Simulation summary

crystal  symmetry  method  result
Sn2MgAs2  No. 166  r²SCAN+rVV10  shortest Sn–As distance 2.76 Å; shortest Mg–As distance 2.83 Å
Al3Co4Si  No. 123  r²SCAN  shortest Co–Si distance 2.37 Å; shortest Co–Al distance 2.44 Å